Simulation summary

Q: What does r2SCAN+rVV10 give for monoclinic C$_{2}$H$_{7}$O$_{8}$PSr (space group No. 14)?
A: The H 1s orbital occupancy per atom is 0.4, the DOS-weighted average of E − E$_{VBM}$ over occupied H 1s states is -6.41 eV, the C 2p orbital occupancy per atom is 2.2, the DOS-weighted average of E − E$_{VBM}$ over occupied C 2p states is -5.08 eV, the P 3p orbital occupancy per atom is 1.3 and the DOS-weighted average of E − E$_{VBM}$ over occupied P 3p states is -4.90 eV.

Q: What does r2SCAN give for sodalite-type Sr$_{4}$Al$_{6}$O$_{12}$(SO$_{4}$) (space group No. 217)?
A: The Al 3p orbital occupancy per atom is 0.7, the DOS-weighted average of E − E$_{VBM}$ over occupied Al 3p states is -2.87 eV, the S 3p orbital occupancy per atom is 1.2, the DOS-weighted average of E − E$_{VBM}$ over occupied S 3p states is -6.11 eV, the O 2p orbital occupancy per atom is 5.2 and the DOS-weighted average of E − E$_{VBM}$ over occupied O 2p states is -2.06 eV.

Q: What does r2SCAN+rVV10 give for tetragonal BaLaGa (space group No. 129)?
A: The Ga 4s orbital occupancy per atom is 1.4, the normalized first moment of the occupied Ga 4s projected density of states about E$_{F}$ is -5.74 eV, the Ga 4p orbital occupancy per atom is 2.4 and the normalized first moment of the occupied Ga 4p projected density of states about E$_{F}$ is -1.25 eV.

Task: estimate the r2SCAN result for monoclinic Ca$_{2}$YRhO$_{6}$ (space group No. 14).
Answer: Y 4d orbital occupancy per atom 1.3, normalized first moment of the occupied Y 4d projected density of states about E$_{F}$ -3.33 eV, Rh 4d orbital occupancy per atom 6.6, normalized first moment of the occupied Rh 4d projected density of states about E$_{F}$ -4.36 eV, O 2p orbital occupancy per atom 5.0 and normalized first moment of the occupied O 2p projected density of states about E$_{F}$ -2.84 eV

Task: estimate the r2SCAN result for rhombohedral Ba$_{3}$LaRhO$_{6}$ (space group No. 167).
Answer: Rh 4d orbital occupancy per atom 7.3, DOS-weighted average of E − E$_{VBM}$ over occupied Rh 4d states -2.25 eV, O 2p orbital occupancy per atom 5.1 and DOS-weighted average of E − E$_{VBM}$ over occupied O 2p states -2.64 eV

Q: What does r2SCAN give for Li2Sr3Zn2P4 (space group P-3m1)?
A: The Zn 3d orbital occupancy per atom is 10, the DOS-weighted average of E − E$_{VBM}$ over occupied Zn 3d states is -7.15 eV, the P 3p orbital occupancy per atom is 4.9 and the DOS-weighted average of E − E$_{VBM}$ over occupied P 3p states is -1.84 eV.

Task: estimate the r2SCAN result for FeAuAl2 (space group P4/mmm).
Answer: Fe 3d orbital occupancy per atom 7.0, normalized first moment of the occupied Fe 3d projected density of states about E$_{F}$ -2.19 eV, Au 5d orbital occupancy per atom 9.6, normalized first moment of the occupied Au 5d projected density of states about E$_{F}$ -6.44 eV, Al 3p orbital occupancy per atom 2.4 and normalized first moment of the occupied Al 3p projected density of states about E$_{F}$ -4.61 eV

Q: What does r2SCAN+rVV10 give for monoclinic Ba$_{2}$Pd$_{6}$BiTe (space group No. 12)?
A: The Ba 5p orbital occupancy per atom is 6.0, the normalized first moment of the occupied Ba 5p projected density of states about E$_{F}$ is -13.74 eV, the Pd 4d orbital occupancy per atom is 9.5, the normalized first moment of the occupied Pd 4d projected density of states about E$_{F}$ is -2.75 eV, the Bi 6s orbital occupancy per atom is 1.6 and the normalized first moment of the occupied Bi 6s projected density of states about E$_{F}$ is -11.70 eV.